Relaxed structures from a DFT study of these cases:
- C on O's site with added H near the interface of amorphous SiO2 on amorphous InGaZnO4
- C on O's site near the interface of amorphous SiO2 on amorphous InGaZnO4

They can include metastable forms and reference structures, such as a clean host or a free molecule. Learned potentials proposed many of the starting structures, and made any amorphous part.

A periodic cell (CGa20HIn20O149Si35Zn20, charge +2, net moment 1 μB), relaxed in r2SCAN:
246
Lattice="11 0 0 0 11 0 0 0 26.3236" pbc="T T T"
Si 9.318 10.089 0.142
O 4.758 10.298 0.072
O 7.626 9.97 0.222
O 6.727 1.905 0.394
O 9.77 0.554 0.505
O 1.55 7.492 0.51
Zn 8.845 2.16 0.576
O 4.649 3.753 0.565
Zn 0.443 5.804 0.572
Ga 6.287 0.173 0.73
O 2.17 2.515 0.728
O 2.117 10.431 0.808
In 5.393 5.808 0.886
O 9.532 6.032 0.989
O 6.596 7.5 1.171
O 10.003 9.037 1.208
In 8.591 7.581 1.866
Ga 0.936 8.728 1.888
Zn 3.035 3.876 1.955
In 1.93 1.006 2.183
O 9.087 3.213 2.184
O 1.087 4.732 2.182
O 6.069 10.806 2.504
O 4.327 5.422 2.679
Zn 4.629 9.383 2.665
Ga 10.727 3.603 2.847
O 2.744 8.461 2.829
O 0.032 7.465 3.095
O 0.773 10.263 3.126
O 6.049 2.86 3.173
O 3.531 10.94 3.347
O 0.531 2.042 3.384
Zn 7.896 2.46 3.455
O 3.196 2.558 3.459
Zn 3.694 7.006 3.747
O 8.186 8.518 3.693
Ga 5.584 4.529 3.766
Zn 7.438 10.273 3.829
O 7.048 5.646 3.931
Zn 0.866 5.884 3.853
In 5.062 1.224 3.993
O 8.592 0.806 4.225
Ga 2.272 9.832 4.154
O 5.165 8.246 4.251
O 10.402 4.499 4.509
In 10.672 0.579 4.604
In 9.992 8.098 4.777
Zn 6.864 7.42 4.868
O 2.434 6.135 4.967
Ga 2.578 2.181 5.162
In 8.434 4.919 5.343
O 6.234 10.93 5.288
O 1.773 0.544 5.442
O 4.814 4.595 5.451
O 7.332 3.127 5.598
O 2.691 8.992 5.704
O 10.637 9.787 5.681
O 4.288 1.887 5.937
O 8.65 6.931 5.92
Zn 5.09 9.357 5.933
O 0.217 6.998 6.174
In 7.895 1.155 6.346
O 1.876 3.524 6.313
Zn 10.851 3.526 6.268
Ga 3.182 4.946 6.257
O 10.094 1.716 6.372
Ga 1.946 7.503 6.516
Ga 5.693 3.478 6.703
O 6.229 7.96 6.894
O 9.458 4.643 7.257
In 2.102 10.443 7.28
O 3.245 6.419 7.415
Zn 10.053 10.119 7.437
O 8.194 10.27 7.431
Ga 10.01 6.475 7.502
O 6.198 1.827 7.626
O 4.312 10.134 7.572
Ga 4.571 0.958 7.673
O 6.563 4.889 7.715
O 4.019 3.905 7.877
Zn 5.294 6.552 7.887
Ga 7.509 8.659 8.029
O 1.656 8.553 8.159
O 2.803 1.257 8.274
Zn 10.386 1.655 8.436
Ga 2.41 3.044 8.391
O 0.377 10.958 8.447
O 8.508 2.162 8.547
Ga 8.01 4.01 8.603
O 8.794 7.407 8.646
O 0.48 6.078 8.726
O 0.602 3.171 8.83
In 2.371 6.988 9.428
Ga 6.848 1.491 9.483
O 4.596 7.564 9.488
O 5.106 0.705 9.657
Ga 10.887 4.644 9.697
Zn 4.848 4.133 9.768
O 6.962 9.13 9.759
In 4.834 9.606 9.78
O 9.061 4.871 9.92
O 6.639 3.329 9.967
Zn 0.876 9.668 9.97
O 3.145 3.106 10.237
Ga 8.292 6.58 10.345
O 2.799 10.124 10.482
O 3.572 5.612 10.627
In 3.059 1.131 10.744
O 10.387 10.576 10.89
O 7.642 0.815 11.026
O 1.454 8.074 11.062
In 8.434 9.844 11.114
O 0.618 5.083 11.343
Ga 4.946 6.782 11.287
C 6.707 5.928 11.365
O 9.835 2.655 11.505
O 9.251 7.675 11.51
Zn 2.426 4.325 11.561
In 7.791 2.866 11.829
Ga 10.674 1.058 11.983
O 4.739 8.606 12.005
O 1.417 1.739 12.128
O 7.004 4.965 12.283
In 0.23 7.046 12.373
O 3.894 0.462 12.528
O 5.783 2.51 12.505
In 2.725 9.219 12.638
Zn 10.716 3.968 12.665
O 7.531 9.4 13.054
Si 4.972 1.331 13.335
O 4.421 5.877 13.279
O 9.852 0.109 13.441
Zn 8.601 7.844 13.449
O 2.301 4.374 13.515
O 2.091 7.096 13.503
Ga 5.691 9.318 13.519
O 10.126 5.641 13.584
O 1.326 10.308 13.729
In 5.481 4.111 13.849
O 10.427 8.462 13.787
O 6.003 0.214 13.895
Zn 7.927 0.317 13.948
H 5.382 6.883 13.935
O 8.222 2.292 13.98
Si 2.929 5.821 14.015
In 1.987 2.216 14.149
O 10.871 2.797 14.186
Si 10.822 9.976 14.195
O 4.188 2.356 14.354
O 6.118 7.457 14.353
O 4.044 9.312 14.494
Si 9.459 2.69 14.99
Si 9.69 5.593 15.144
O 8.439 6.715 15.193
O 6.35 5.018 15.401
O 9.086 4.167 15.553
O 3.278 5.762 15.591
Si 6.827 6.513 15.559
O 10.382 10.167 15.755
O 1.838 1.962 16.114
O 10.899 5.923 16.139
Si 3.997 9.668 16.099
O 9.64 1.671 16.222
O 5.357 10.486 16.371
O 7.858 10.869 16.398
O 2.707 10.509 16.544
Si 9.464 0.127 16.675
O 4.248 3.744 16.971
O 6.512 7.168 16.979
O 4.129 8.341 16.994
Si 3.432 5.131 17.083
Si 6.473 0.228 17.236
Si 2.362 0.959 17.231
O 6.17 1.825 17.252
O 1.918 4.94 17.629
Si 0.443 5.62 17.641
Si 4.856 2.564 17.902
Si 5.158 7.448 17.861
O 3.703 1.443 18.027
O 4.321 6.077 18.063
O 9.8 10.859 18.215
O 0.537 7.086 18.307
O 1.232 0.801 18.369
O 10.424 4.667 18.464
O 6.517 10.65 18.745
Si 10.822 0.744 19.129
O 5.734 8.155 19.201
O 10.045 2.157 19.261
O 5.315 3.178 19.329
O 2.601 8.196 19.58
Si 10.273 3.672 19.74
Si 1.165 7.458 19.737
Si 5.884 9.656 19.861
O 4.36 10.029 20.278
O 3.106 4.019 20.415
O 0.173 8.456 20.526
O 0.078 0.086 20.572
O 0.62 3.623 20.612
Si 4.695 3.898 20.631
O 1.403 6.104 20.571
O 9.07 4.181 20.717
O 5.227 5.421 20.829
Si 3.332 8.92 20.843
Si 1.771 4.623 21.07
O 6.729 9.749 21.227
Si 0.583 9.782 21.375
O 4.061 7.745 21.717
O 2.182 9.711 21.662
O 5.002 3.038 21.963
Si 4.992 6.458 22.052
Si 8.819 3.988 22.304
O 6.47 6.966 22.425
O 7.557 3.03 22.557
O 1.9 4.71 22.673
O 6.08 0.834 22.813
O 10.868 9.781 22.803
Si 6.767 10.367 22.75
O 8.898 8.037 22.879
Si 6.11 2.431 22.966
O 10.175 3.45 22.998
O 8.519 5.412 23.092
O 8.35 10.603 23.071
O 4.338 5.602 23.294
Si 7.83 6.899 23.251
Si 9.438 9.474 23.44
O 6.099 9.389 23.831
Si 2.9 5.076 23.874
O 5.748 2.869 24.495
Si 10.581 3.441 24.572
O 2.334 6.361 24.703
O 0.747 2.351 24.822
O 2.966 3.72 24.784
O 7.544 6.947 24.86
O 9.672 9.437 25.03
O 3.009 0.935 25.132
O 2.836 9.097 25.062
O 10.909 4.929 25.18
O 9.141 3.166 25.314
Si 2.258 2.382 25.424
In 8.706 5.27 25.606
In 6.165 8.479 25.633
Si 2.741 7.583 25.685
Si 3.16 10.481 25.886
Si 5.944 3.212 26.062
O 4.296 7.282 26.161
O 6.872 4.555 26.282

A periodic cell (CGa20HIn20O149Si35Zn20, charge +2, net moment 1 μB), relaxed in r2SCAN:
246
Lattice="11 0 0 0 11 0 0 0 26.3236" pbc="T T T"
Si 9.309 10.086 0.142
O 4.723 10.271 0.133
O 7.617 9.959 0.23
O 6.714 1.891 0.386
O 9.757 0.548 0.523
O 1.542 7.477 0.508
Zn 8.828 2.152 0.581
O 4.643 3.745 0.56
Zn 0.445 5.79 0.556
Ga 6.275 0.162 0.727
O 2.156 2.51 0.723
O 2.07 10.416 0.805
In 5.392 5.791 0.883
O 9.535 6.011 0.988
O 6.604 7.477 1.173
O 9.999 9.029 1.2
Zn 3.022 3.872 1.945
In 8.602 7.566 1.861
Ga 0.916 8.734 1.869
In 1.892 1.009 2.175
O 9.064 3.213 2.184
O 1.075 4.734 2.185
O 6.055 10.818 2.506
Zn 4.587 9.4 2.602
O 4.309 5.424 2.673
Ga 10.698 3.622 2.847
O 2.705 8.464 2.815
O 0.003 7.472 3.096
O 0.741 10.272 3.123
O 6.027 2.867 3.171
O 3.503 10.944 3.323
O 0.509 2.062 3.386
O 3.178 2.559 3.447
Zn 7.876 2.483 3.469
Zn 3.661 7.011 3.725
O 8.17 8.521 3.677
Ga 5.558 4.531 3.765
Zn 0.853 5.894 3.844
Zn 7.42 10.279 3.819
O 7.026 5.651 3.932
In 5.039 1.223 3.977
Ga 2.248 9.836 4.137
O 8.566 0.815 4.228
O 5.123 8.271 4.205
O 10.362 4.529 4.505
In 10.648 0.587 4.588
Zn 6.812 7.435 4.795
In 9.972 8.105 4.781
O 2.414 6.15 4.971
Ga 2.552 2.193 5.148
O 6.215 10.93 5.288
O 1.751 0.551 5.42
O 4.789 4.606 5.448
In 8.396 4.964 5.373
O 7.318 3.145 5.587
O 2.658 9.001 5.692
O 10.592 9.803 5.681
O 4.265 1.893 5.917
Zn 5.044 9.366 5.896
O 8.601 7.001 5.959
Zn 10.828 3.528 6.24
O 0.2 7.021 6.192
In 7.878 1.17 6.339
O 1.851 3.533 6.298
Ga 3.155 4.948 6.259
O 10.084 1.714 6.364
Ga 1.941 7.511 6.524
Ga 5.673 3.489 6.692
O 6.158 7.934 6.845
O 9.448 4.654 7.243
In 2.053 10.46 7.257
O 3.225 6.416 7.427
Zn 10.01 10.145 7.432
Ga 10.041 6.458 7.53
O 4.27 10.142 7.538
O 8.144 10.242 7.47
Ga 4.538 0.968 7.646
O 6.17 1.832 7.604
O 6.561 4.9 7.691
Ga 7.564 8.539 7.837
O 4.007 3.906 7.874
Zn 5.253 6.54 7.905
O 1.683 8.56 8.174
O 2.782 1.258 8.256
Zn 10.379 1.664 8.439
Ga 2.409 3.041 8.418
O 0.346 10.95 8.435
O 8.49 2.168 8.49
Ga 7.994 4.01 8.588
O 8.787 7.378 8.646
O 0.476 6.053 8.743
O 0.601 3.162 8.847
Ga 6.82 1.503 9.446
In 2.344 6.984 9.455
O 4.658 7.576 9.513
O 5.095 0.679 9.63
Ga 10.895 4.618 9.74
O 6.97 9.099 9.709
In 4.656 9.622 9.707
Zn 4.846 4.169 9.776
O 6.627 3.329 9.948
O 9.062 4.845 9.91
Zn 0.886 9.686 9.992
H 6.676 8.292 10.166
O 3.152 3.116 10.251
Ga 8.325 6.527 10.369
O 2.758 10.168 10.511
O 3.548 5.625 10.594
In 3.077 1.161 10.827
O 7.683 0.828 10.925
O 10.474 10.677 10.906
O 1.43 8.076 11.078
In 8.567 9.922 11.132
C 6.674 5.903 11.325
O 0.609 5.111 11.363
O 9.868 2.694 11.521
Ga 4.887 6.73 11.461
O 9.217 7.706 11.489
Zn 2.425 4.345 11.588
In 7.813 2.846 11.819
O 4.733 8.589 12.02
Ga 10.733 1.126 12.069
O 1.474 1.781 12.19
O 7.026 4.958 12.237
In 0.187 7.073 12.419
O 3.951 0.448 12.551
O 5.838 2.494 12.552
Zn 10.723 4.014 12.73
In 2.751 9.182 12.711
O 7.532 9.597 12.897
O 4.339 5.774 13.166
O 9.859 0.129 13.448
Si 4.997 1.333 13.392
O 2.182 4.403 13.54
O 2.083 7.109 13.522
Zn 8.449 7.927 13.484
O 10.084 5.655 13.616
Ga 5.736 9.256 13.569
O 1.3 10.246 13.719
O 10.315 8.477 13.77
Zn 7.897 0.337 13.942
In 5.542 4.166 13.855
O 5.972 0.211 14.032
O 8.228 2.29 13.976
Si 2.919 5.816 14.009
In 2.009 2.306 14.218
O 10.864 2.74 14.173
O 6.575 7.672 14.247
Si 10.793 9.965 14.195
O 4.189 2.409 14.34
O 4.068 9.254 14.536
Si 9.461 2.664 15.002
Si 9.71 5.581 15.208
O 6.372 5.167 15.348
O 8.553 6.706 15.441
Si 6.89 6.662 15.503
O 9.117 4.133 15.576
O 3.322 5.734 15.568
O 10.382 10.143 15.761
O 0.019 5.817 16.111
Si 3.975 9.655 16.129
O 9.627 1.632 16.225
O 1.83 2.039 16.176
O 7.858 10.82 16.435
O 5.352 10.412 16.466
O 2.709 10.577 16.483
Si 9.461 0.091 16.688
O 4.32 3.733 16.947
O 6.422 7.318 16.889
Si 3.494 5.115 17.066
O 3.989 8.352 17.07
Si 2.369 0.989 17.245
Si 6.482 0.187 17.275
O 6.187 1.787 17.261
O 1.996 4.911 17.649
Si 0.514 5.572 17.634
Si 5.119 7.483 17.841
Si 4.888 2.553 17.902
O 3.713 1.456 18.043
O 4.371 6.063 18.048
O 9.82 10.829 18.224
O 0.57 7.048 18.292
O 1.25 0.779 18.385
O 10.486 4.63 18.462
O 6.536 10.657 18.803
Si 10.835 0.722 19.134
O 5.713 8.157 19.198
O 10.053 2.132 19.265
O 5.337 3.177 19.329
O 2.606 8.159 19.605
Si 10.301 3.645 19.738
Si 1.164 7.43 19.733
Si 5.876 9.641 19.881
O 4.352 10.016 20.303
O 3.12 4.027 20.412
O 0.17 8.439 20.51
O 0.086 0.07 20.581
O 0.639 3.58 20.626
Si 4.707 3.895 20.626
O 1.373 6.079 20.582
O 9.094 4.169 20.709
O 5.247 5.412 20.843
Si 3.33 8.897 20.859
Si 1.775 4.604 21.071
O 6.711 9.709 21.258
Si 0.58 9.757 21.372
O 4.061 7.727 21.742
O 2.175 9.68 21.678
O 5 3.027 21.958
Si 4.996 6.444 22.064
Si 8.825 3.973 22.291
O 7.558 3.021 22.542
O 6.468 6.963 22.45
O 1.909 4.692 22.675
O 6.078 0.826 22.814
O 10.862 9.761 22.801
Si 6.755 10.354 22.764
O 8.899 8.023 22.886
Si 6.111 2.423 22.956
O 10.172 3.428 22.996
O 8.523 5.395 23.087
O 8.34 10.589 23.079
O 4.347 5.582 23.308
Si 7.837 6.88 23.253
Si 9.434 9.463 23.439
Si 2.907 5.054 23.874
O 6.08 9.404 23.867
O 5.751 2.866 24.486
Si 10.578 3.416 24.567
O 2.339 6.334 24.714
O 0.743 2.326 24.817
O 2.968 3.695 24.782
O 7.558 6.929 24.866
O 9.666 9.438 25.032
O 3.007 0.915 25.147
O 2.83 9.079 25.069
O 10.908 4.904 25.177
O 9.139 3.144 25.314
Si 2.252 2.364 25.42
In 8.707 5.247 25.603
In 6.174 8.452 25.638
Si 2.739 7.563 25.688
Si 3.138 10.46 25.9
Si 5.937 3.202 26.054
O 4.293 7.271 26.172
O 6.871 4.538 26.285

A periodic cell (CGa20HIn20O149Si35Zn20, net moment 1 μB), relaxed in r2SCAN:
246
Lattice="11 0 0 0 11 0 0 0 26.3236" pbc="T T T"
O 6.882 4.552 0.013
O 4.768 10.299 0.045
Si 9.332 10.079 0.101
O 7.639 9.974 0.152
O 9.777 0.553 0.427
O 6.727 1.895 0.408
O 1.55 7.484 0.52
Zn 8.845 2.142 0.624
O 4.643 3.762 0.578
Zn 0.465 5.785 0.59
Ga 6.294 0.157 0.725
O 2.167 2.507 0.722
O 2.117 10.443 0.803
In 5.417 5.807 0.958
O 9.562 6.027 1.003
O 6.664 7.473 1.163
O 10.006 9.036 1.172
In 8.657 7.568 1.93
Ga 0.918 8.715 1.916
Zn 2.997 3.885 1.979
In 1.901 1.008 2.195
O 9.034 3.243 2.182
O 1.07 4.737 2.19
O 6.07 10.774 2.481
O 4.298 5.408 2.686
Zn 4.63 9.372 2.706
O 2.708 8.455 2.831
Ga 10.686 3.62 2.853
O 5.998 2.847 3.146
O 10.945 7.479 3.095
O 0.738 10.249 3.128
O 0.435 2.015 3.3
O 3.523 10.924 3.309
O 3.136 2.531 3.425
Zn 7.86 2.503 3.493
O 8.172 8.556 3.685
Ga 5.555 4.509 3.789
Zn 3.657 6.993 3.753
O 7.016 5.631 3.896
Zn 0.796 5.91 3.913
Zn 7.411 10.292 3.869
In 5.042 1.205 3.99
Ga 2.252 9.852 4.147
O 8.563 0.828 4.23
O 5.139 8.209 4.247
O 10.36 4.538 4.478
In 10.65 0.613 4.649
In 9.963 8.186 4.817
O 2.413 6.145 4.941
Zn 6.832 7.403 4.872
Ga 2.568 2.222 5.164
O 6.152 10.879 5.264
O 1.768 0.564 5.362
O 4.762 4.589 5.447
In 8.4 4.949 5.373
O 7.299 3.146 5.542
O 2.655 9.011 5.699
O 10.613 9.848 5.775
O 4.277 1.91 5.89
O 8.582 6.969 5.852
Zn 5.029 9.306 5.956
O 0.198 7.006 6.119
O 1.865 3.574 6.238
O 10.131 1.854 6.308
Zn 10.881 3.652 6.304
Ga 3.154 4.981 6.292
In 7.949 1.242 6.352
Ga 1.907 7.528 6.513
Ga 5.633 3.496 6.714
O 6.202 7.925 6.93
O 9.48 4.763 7.234
In 1.976 10.493 7.229
O 3.051 6.403 7.439
O 8.172 10.481 7.437
Ga 10.02 6.601 7.526
Ga 4.505 0.963 7.629
O 6.143 1.814 7.576
O 6.604 4.898 7.61
Zn 10.043 9.829 7.649
O 4.246 10.14 7.552
O 3.997 3.898 7.908
Ga 7.522 8.807 7.858
O 2.742 1.27 8.126
O 1.593 8.627 8.182
O 9.225 8.114 8.275
Zn 10.372 1.672 8.365
O 8.492 2.216 8.422
Zn 5.667 6.593 8.353
O 0.321 0 8.466
Ga 2.406 3.013 8.485
Ga 7.955 4.02 8.573
O 0.576 3.252 8.757
O 0.4 6.137 8.78
Ga 6.821 1.449 9.365
In 2.296 6.958 9.394
O 4.347 7.627 9.506
O 5.027 0.718 9.646
O 6.836 9.062 9.567
Ga 10.778 4.667 9.663
In 4.762 9.616 9.687
Zn 4.832 4.089 9.844
O 8.954 5.01 9.774
O 6.62 3.282 9.886
Zn 0.974 9.658 9.98
O 3.128 3.021 10.274
O 6.266 6.085 10.373
O 3.45 5.549 10.611
O 7.659 0.623 10.79
In 8.4 9.564 10.846
O 2.898 10.141 10.773
O 10.349 10.286 10.853
In 3.287 1.141 11.094
Ga 7.966 5.892 11.143
O 1.419 7.998 11.094
O 9.793 2.428 11.285
Ga 4.777 6.731 11.288
O 0.42 4.95 11.385
Zn 2.263 4.256 11.513
O 9.002 7.403 11.518
Ga 10.632 0.875 11.783
In 7.728 2.535 11.774
O 1.333 1.553 11.968
O 4.773 8.468 12.076
O 5.615 2.322 12.212
In 0.158 6.909 12.354
Zn 10.111 3.934 12.557
C 7.809 4.591 12.556
In 2.717 8.922 12.708
O 7.544 9.447 12.793
O 4.578 5.756 13.105
O 3.578 1.093 13.224
O 9.966 0.04 13.382
O 2.473 4.184 13.447
O 2.176 6.867 13.418
Zn 8.496 7.844 13.423
Ga 5.767 9.19 13.528
Si 5.12 1.529 13.561
O 5.939 0.119 13.728
Zn 7.939 0.143 13.68
In 6.039 4.256 13.704
O 10.115 5.615 13.713
O 10.349 8.357 13.695
O 1.373 10.055 13.787
Si 3.119 5.628 13.894
In 1.824 2.136 13.954
O 8.197 1.99 14.068
O 10.772 2.774 14.05
Si 10.825 9.847 14.128
O 6.738 7.685 14.421
O 4.127 9.192 14.553
O 5.227 2.643 14.716
Si 9.449 2.518 14.961
Si 9.743 5.424 15.271
O 3.412 5.643 15.502
O 9.042 3.991 15.556
O 6.342 5.324 15.598
O 8.665 6.58 15.718
Si 7.06 6.804 15.734
O 10.333 9.99 15.689
O 2.104 2.176 15.939
O 0.083 5.575 16.146
Si 4.051 9.77 16.078
O 9.8 1.532 16.199
H 5.996 4.79 16.34
O 5.393 10.636 16.323
O 2.758 10.661 16.428
O 7.917 10.78 16.553
Si 9.532 0.002 16.651
Si 3.566 5.135 17.028
Si 2.461 1.132 17.079
O 4.604 3.882 17.068
O 6.54 7.458 17.091
O 4.128 8.575 17.163
Si 6.529 0.216 17.287
O 6.348 1.825 17.42
O 2.111 4.829 17.662
Si 0.605 5.446 17.655
Si 5.144 7.593 17.925
O 3.774 1.562 17.957
Si 5.011 2.582 17.955
O 4.358 6.191 17.98
O 1.279 1.033 18.176
O 9.995 10.749 18.172
O 0.648 6.952 18.26
O 10.59 4.532 18.527
O 6.421 10.59 18.78
Si 10.962 0.726 19.029
O 10.074 2.052 19.316
O 5.376 3.118 19.442
O 5.67 8.13 19.364
O 2.625 8.103 19.64
Si 1.178 7.372 19.718
Si 10.34 3.56 19.796
Si 5.828 9.653 19.95
O 0.375 0.033 20.418
O 3.121 3.998 20.434
O 4.307 10.003 20.406
O 0.167 8.396 20.457
O 1.344 6.022 20.58
O 0.658 3.506 20.717
Si 4.7 3.858 20.696
O 9.106 4.103 20.716
O 5.247 5.374 20.881
Si 3.324 8.826 20.921
Si 1.781 4.569 21.11
Si 0.602 9.718 21.31
O 6.713 9.787 21.282
O 4.058 7.667 21.795
O 2.148 9.536 21.766
O 4.955 3.009 22.043
Si 5.023 6.409 22.106
Si 8.818 3.953 22.303
O 6.495 6.953 22.431
O 7.531 3.02 22.547
O 1.947 4.72 22.7
O 10.768 9.854 22.66
Si 6.723 10.36 22.82
O 6.044 0.828 22.905
O 8.9 8.036 22.858
Si 6.097 2.427 23.023
O 10.155 3.404 23.02
O 8.543 5.399 23.041
Si 7.861 6.875 23.247
O 8.297 10.601 23.154
O 4.396 5.557 23.361
Si 9.42 9.479 23.419
Si 2.939 5.055 23.917
O 6.049 9.341 23.851
O 5.771 2.899 24.536
Si 10.573 3.424 24.593
O 2.375 6.341 24.738
O 0.748 2.34 24.817
O 2.982 3.686 24.791
O 7.585 6.919 24.852
O 9.738 9.425 24.992
O 3.005 0.919 25.115
O 2.845 9.078 25.078
O 10.912 4.917 25.178
O 9.14 3.157 25.344
Si 2.256 2.359 25.432
In 8.711 5.254 25.66
Si 2.76 7.574 25.723
In 6.185 8.451 25.664
Si 3.165 10.473 25.893
Si 5.948 3.217 26.113
O 4.311 7.279 26.211

A periodic cell (CGa20HIn20O149Si35Zn20, net moment 1 μB), relaxed in r2SCAN:
246
Lattice="11 0 0 0 11 0 0 0 26.3236" pbc="T T T"
Si 9.348 10.091 0.092
O 4.769 10.299 0.064
O 7.653 9.979 0.151
O 6.736 1.895 0.411
O 9.787 0.56 0.452
O 1.563 7.481 0.526
Zn 8.848 2.147 0.63
O 4.653 3.757 0.584
Zn 0.473 5.785 0.589
Ga 6.303 0.156 0.729
O 2.168 2.505 0.729
O 2.114 10.435 0.81
In 5.428 5.805 0.956
O 9.57 6.021 1.01
O 10.024 9.034 1.148
O 6.677 7.47 1.159
In 8.672 7.577 1.919
Ga 0.93 8.726 1.908
Zn 3.002 3.887 1.98
In 1.9 1.008 2.2
O 9.04 3.245 2.191
O 1.076 4.738 2.191
O 6.073 10.778 2.486
O 4.304 5.411 2.683
Zn 4.63 9.38 2.706
O 2.714 8.462 2.835
Ga 10.693 3.623 2.857
O 10.951 7.49 3.089
O 0.741 10.255 3.134
O 6.003 2.845 3.152
O 0.446 2.022 3.317
O 3.522 10.932 3.317
O 3.144 2.54 3.433
Zn 7.862 2.5 3.495
Zn 3.664 6.997 3.75
O 8.178 8.566 3.673
Ga 5.558 4.509 3.786
O 7.017 5.631 3.891
Zn 0.797 5.919 3.907
Zn 7.41 10.296 3.876
In 5.042 1.208 4.001
O 8.563 0.832 4.239
O 5.142 8.216 4.249
Ga 2.253 9.854 4.154
O 10.368 4.542 4.482
In 10.65 0.618 4.66
In 9.964 8.193 4.811
O 2.416 6.146 4.934
Zn 6.836 7.409 4.862
Ga 2.567 2.227 5.165
O 6.152 10.883 5.273
O 1.768 0.571 5.378
O 4.766 4.588 5.444
In 8.405 4.953 5.363
O 7.296 3.152 5.554
O 2.663 9.016 5.705
O 8.58 6.974 5.838
O 10.618 9.848 5.775
O 4.27 1.907 5.905
Zn 5.028 9.309 5.966
O 0.197 7.008 6.109
O 10.125 1.862 6.314
O 1.874 3.573 6.261
Zn 10.881 3.658 6.314
Ga 3.162 4.994 6.286
In 7.944 1.251 6.361
Ga 1.901 7.535 6.513
Ga 5.636 3.507 6.723
O 6.207 7.936 6.935
O 9.475 4.771 7.226
In 1.986 10.499 7.241
O 3.051 6.413 7.433
O 8.182 10.492 7.439
Ga 10.02 6.604 7.521
Ga 4.506 0.971 7.642
O 6.141 1.824 7.596
O 6.6 4.91 7.622
Zn 10.049 9.832 7.649
O 4.247 10.15 7.566
O 4.005 3.91 7.901
Ga 7.526 8.82 7.859
O 2.748 1.273 8.181
O 1.583 8.629 8.179
O 9.226 8.116 8.268
Zn 10.364 1.677 8.369
O 8.486 2.231 8.437
Ga 2.397 3.04 8.447
Zn 5.681 6.609 8.365
O 0.324 0.01 8.464
Ga 7.954 4.037 8.581
O 0.566 3.26 8.737
O 0.41 6.14 8.764
Ga 6.819 1.468 9.388
In 2.302 6.963 9.391
O 4.35 7.636 9.503
O 6.838 9.086 9.566
O 5.024 0.729 9.677
Ga 10.78 4.675 9.655
In 4.767 9.622 9.71
Zn 4.824 4.102 9.846
O 8.96 5.049 9.756
O 6.615 3.301 9.906
Zn 0.947 9.633 9.969
O 3.108 3.046 10.253
O 6.287 6.123 10.382
O 3.464 5.558 10.598
O 2.869 10.117 10.746
O 7.645 0.653 10.828
O 10.323 10.284 10.822
In 8.378 9.57 10.873
In 3.166 1.129 10.97
Ga 7.988 5.934 11.14
O 1.411 7.993 11.094
O 9.8 2.448 11.257
Ga 4.783 6.742 11.293
O 0.431 4.959 11.367
Zn 2.273 4.279 11.51
O 8.998 7.449 11.553
Ga 10.59 0.87 11.745
In 7.757 2.583 11.782
O 1.29 1.536 11.931
O 4.769 8.495 12.067
O 5.713 2.491 12.351
In 0.15 6.918 12.354
C 7.91 4.629 12.549
Zn 10.129 3.947 12.555
In 2.705 8.916 12.714
O 7.531 9.491 12.811
O 3.58 1.171 13.094
O 4.585 5.755 13.076
O 9.954 0.058 13.361
O 2.485 4.162 13.436
O 2.191 6.856 13.407
Si 5.099 1.537 13.491
Zn 8.495 7.891 13.498
Ga 5.753 9.186 13.553
O 5.899 0.156 13.743
Zn 7.923 0.172 13.685
O 10.204 5.599 13.713
O 10.371 8.387 13.691
In 6.183 4.449 13.793
O 1.377 10.112 13.773
In 1.784 2.098 13.911
Si 3.133 5.613 13.88
O 8.174 2.013 14.084
O 10.768 2.753 14.059
Si 10.827 9.882 14.117
O 6.713 7.765 14.439
O 4.088 9.187 14.547
O 5.167 2.671 14.712
Si 9.435 2.537 14.972
Si 9.746 5.456 15.255
H 4.611 2.797 15.504
O 9.051 4.018 15.538
O 3.42 5.591 15.481
O 6.276 5.356 15.608
O 8.655 6.626 15.581
Si 7.011 6.754 15.701
O 10.334 10.031 15.675
O 2.36 2.019 15.842
Si 4.033 9.659 16.111
O 9.767 1.552 16.214
O 0.064 5.604 16.164
O 5.358 10.562 16.34
O 2.727 10.503 16.538
O 7.893 10.779 16.524
Si 9.506 0.013 16.646
O 4.422 3.669 17.024
Si 3.615 5.082 17.002
Si 2.486 1.025 17.084
O 6.624 7.471 17.095
O 4.157 8.421 17.135
Si 6.503 0.152 17.29
O 6.275 1.757 17.428
O 2.132 4.882 17.646
Si 0.616 5.457 17.657
Si 5.225 7.488 17.911
Si 4.949 2.498 18.016
O 4.48 6.056 17.972
O 1.197 1.083 18.051
O 3.75 1.417 18.055
O 9.955 10.752 18.17
O 0.614 6.954 18.285
O 10.628 4.507 18.526
O 6.44 10.517 18.779
Si 10.95 0.732 18.995
O 10.066 2.044 19.336
O 5.342 3.117 19.45
O 5.677 8.058 19.37
Si 1.146 7.362 19.74
O 2.611 8.053 19.658
Si 10.354 3.553 19.802
Si 5.832 9.584 19.944
O 0.456 0.032 20.349
O 3.12 4.06 20.442
O 4.309 9.952 20.382
O 0.151 8.412 20.463
O 1.273 6.019 20.622
O 0.67 3.484 20.73
Si 4.692 3.876 20.709
O 9.121 4.108 20.717
O 5.289 5.369 20.906
Si 3.321 8.793 20.921
Si 1.764 4.576 21.129
Si 0.616 9.738 21.288
O 6.701 9.747 21.287
O 4.057 7.647 21.811
O 2.152 9.522 21.765
O 4.934 3.01 22.047
Si 5.04 6.405 22.125
Si 8.818 3.96 22.301
O 7.518 3.04 22.541
O 6.502 6.969 22.463
O 10.754 9.923 22.617
O 1.947 4.711 22.718
Si 6.71 10.356 22.809
O 6.038 0.829 22.869
O 8.922 8.054 22.857
Si 6.09 2.426 23.012
O 10.147 3.4 23.025
O 8.557 5.411 23.036
O 8.282 10.61 23.142
Si 7.886 6.89 23.25
O 4.407 5.546 23.374
Si 9.428 9.511 23.399
Si 2.947 5.049 23.927
O 6.037 9.361 23.865
O 5.77 2.877 24.535
Si 10.576 3.423 24.594
O 2.384 6.337 24.746
O 0.752 2.34 24.82
O 2.989 3.681 24.804
O 7.622 6.938 24.858
O 9.761 9.473 24.97
O 3.006 0.914 25.125
O 2.852 9.076 25.084
O 10.917 4.917 25.177
Si 2.258 2.356 25.438
O 9.146 3.158 25.352
In 8.721 5.257 25.661
Si 2.771 7.571 25.728
In 6.199 8.451 25.663
Si 3.169 10.469 25.902
Si 5.953 3.212 26.107
O 4.323 7.279 26.212
O 6.883 4.553 26.314
